Calculated properties

Crystal; Space group; Case; Functional; Remark; Result
α-Al2O3; R-3c; S on O's site, charge +1, spin 1/2, about C2 symmetry; DD-PBE0 on HSE06 geometries; this charge is never the stable one; "net spin on all the Al atoms 0.03 electrons; net spin on all the O atoms 0.31 electrons; net spin on all the S atoms 0.66 electrons"
wurtzite AlN; -; interstitial N adjacent to substitutional Zr on the Al site, charge state -1, total spin 1/2, approximate point group C1; HSE06; this charge is never the stable one; "net spin on all the Al atoms 0.07 electrons; net spin on all the N atoms 0.94 electrons; net spin on all the Zr atoms -0.01 electrons"
HfZrO4; Pc; Al on Zr's site next to Ta on Hf's site, polar orthorhombic phase, Hf and Zr in alternate (001) planes, charge +1, spin 1/2, about C1 symmetry; PBEsol on HSE06 geometries; a lower, rearranged state exists; "net spin on all the Al atoms -0.01 electrons; net spin on all the Hf atoms -0.01 electrons; net spin on all the O atoms 1.02 electrons; net spin on all the Ta atoms 0.00 electrons; net spin on all the Zr atoms -0.01 electrons"
rock-salt MgO; -; Mg vacancy adjacent to substitutional Al on the Mg site, q = 0, S = 1/2, approximate Cs symmetry; DD-PBE0 on HSE06 geometries; "HSE06, which gave the structure, may spread the hole too far; its structure isn't quite that of the measured centre"; "net spin on all the Al atoms 0.00 electrons; net spin on all the Mg atoms -0.01 electrons; net spin on all the O atoms 1.01 electrons"
wurtzite GaN; P6_3mc; substitutional Li on the Ga site adjacent to substitutional Al on the Ga site, charge state -1, total spin 1/2, approximate point group C1; r²SCAN on HSE06 geometries; -; "net spin on all the Al atoms 0.00 electrons; net spin on all the Ga atoms -0.02 electrons; net spin on all the Li atoms 0.01 electrons; net spin on all the N atoms 1.01 electrons"